cesium lithium thallium fluoride Cs2LiTlF6 (#225) by r²SCAN → cell volume per atom 16.8 Å^3/atom